Simulation summary

DD-PBE0 run on F substituting for O at the (100) twin boundary in monoclinic HfO2, charge state +1, single solute atom in a 1.10 nm² boundary cell (remark: not checked against measurements; no finite-size charge correction) finished: segregation energy from a substitutional site in bulk HfO2 (negative if bound) (most stable site) = -0.02 eV
PW6B95-D3(BJ)//ωB97X-D3(BJ) run on pre-reaction complex of the gas-phase oxidative addition CoH(PF3)3 + SiH2Cl2 → CoH2(SiHCl2)(PF3)3, singlet state (remark: not checked against measurements) finished: enthalpy at 298 K relative to the separated reactants = -56.6 kJ/mol
r2SCAN+rVV10 run on bare rutile SnO2(110), surface Sn atom (bonded to 5 O, and to O of the adsorbate; 1.4 Å below the adsorbate-free surface's top heavy atom; one of 2 alike) beside reacted acetylacetone (enol) (split into C5H7O2 (on Sn) and H (on O)), coverage 0.78 per nm² (remark: other products may be lower) finished: shortest bond length Sn-O = 2.05 Å, longest bond length Sn-O = 2.09 Å, bond length Sn-O (to the adsorbate) = 2.06 Å
TASK on r2SCAN geometries run on MgZnO2 (Pmc21) with Sn on 6.25% of the Zn sites (1.3×10²¹ cm⁻³), ordered alloy, periodic array of neutral dopants, at the undoped r2SCAN lattice, no spin-orbit coupling (remark: not checked against measurements) finished: calculated mean energy of the second-lowest impurity band in the gap (above the valence band edge) = 1.77 eV, calculated bottom of the second-lowest impurity band in the gap (above the valence band edge) = 1.65 eV, calculated top of the second-lowest impurity band in the gap (above the valence band edge) = 1.81 eV, filling of the second-lowest impurity band in the gap = 100 %, share on Sn of the second-lowest impurity band in the gap = 27 %, share on Sn's neighbors of the second-lowest impurity band in the gap = 54 %
RPBE//r2SCAN+rVV10 run on pristine Si(001)(2×1), reaction Ge2H6(g) → Ge2H5* + H* (dissociative adsorption) at facing atoms of two dimer rows (bare Si and bare Si), simulation cell of area 2.36 nm² (remark: not checked against measurements; a state with two lone dangling bonds may have a lower, spin-polarized form) finished: reaction energy (from the separated reactants to the product) = -1.48 eV
RPBE run on W diffusion along the Σ17 (530)[001] symmetric tilt grain boundary in bcc Mo (remark: the same calculation in r2SCAN missed its lab check) finished: segregation energy from its most stable site in bulk Mo (negative if bound) = 0.01 eV
ωB97M-V/SMD//B3LYP-D4 run on Si(OSiH3)2Cl–OSiH3 + H2O (aqueous Si–O cleavage assisted by H3PO4, SiO2 cluster model), microsolvated by 3 extra waters, 1 mol/L etchant, associative route (remark: this method missed its lab check; the change with temperature is unreliable; a structure keeps a stray imaginary mode) finished: Gibbs energy barrier at 80 °C (largest rise from the reactants or any minimum reached first) = 82.9 kJ/mol, log10 of the Eyring rate per bond in s⁻¹ (80 °C, 1 mol/L of etchant) = 0.6, Gibbs energy barrier at 160 °C (largest rise from the reactants or any minimum reached first) = 100.6 kJ/mol, log10 of the Eyring rate per bond in s⁻¹ (160 °C, 1 mol/L of etchant) = 0.8
r2SCAN+rVV10 run on phosphosilicate glass with one P to eight Si (modelled as Si32P4O74), reaction P=O + H2 → P(H)-OH of one molecule with one P=O bond, at one 1.45 Å bond picked as typical, with the attacked P bonded to O at 1.45, O at 1.57, O at 1.58 and O at 1.58 Å, and the double bond's O to 1 P, with the molecule beside it, before it reacts (remark: the glass is a bond-switching model) finished: distance from the attacked P to the double bond's O = 1.45 Å, distance from the attacked P to the molecule's attacking H = 4.60 Å, distance from the molecule's attacking H to the transferred H = 0.75 Å, distance from the double bond's O to the transferred H = 5.34 Å
r2SCAN+rVV10 run on SiO2(101) (α-cristobalite, 4.9 single silanols/nm²), reaction O-SnCl3* + H2O → O-SnCl2(OH)* + HCl (co-reactant's ligand exchange; following O-H* + SnCl4 → O-SnCl3* + HCl; the grafted Sn is bonded to one O of the surface), simulation cell of area 1.63 nm² finished: calculated gap of the thin slab with its surface states (before the step) = 4.35 eV, calculated gap of the thin slab with its surface states (at the transition state) = 4.58 eV, calculated gap of the thin slab with its surface states (after the step, with any gaseous product gone) = 4.49 eV
DFT (r2SCAN) run on O diffusion along the coincidence interface of Ru(0001) with Al-terminated α-Al2O3(0001), matched at 3:1 surface cells, rotated by 30°, Al2O3 strained by -1.6% and -1.6% (remark: this method missed its lab check; an idealized interface; some host atoms leave their sites in the lowest form; the cell's two interfaces act on each other across the thin layer) finished: energy of the interstitial O above the most stable state of O there = 0.00 eV
ωB97X-D3(BJ) run on gas-phase reaction of the N,N'-dimethylacetamidinate complex Ir(Me-amd)(CO)2 with HCl to form IrCl(CO)2 and N,N'-dimethylacetamidine, HMe-amd: N,N'-dimethylacetamidine, Me-amd: N,N'-dimethylacetamidinate finished: reaction entropy at 298 K and 1 bar = 43.5 J/(mol K), zero-point contribution to the reaction enthalpy = 12.0 kJ/mol
PBE0-D3(BJ)//ωB97X-D3(BJ) run on the gas-phase protolysis Mo(CH2CHCH2)Cp(CO)2 + HBr → MoCpBr(CO)2 + CH3CHCH2 (remark: the same calculation in ωB97M-V missed its lab check on activation energies) finished: activation enthalpy at 298 K (from separated reactants, singlet path) = 48.0 kJ/mol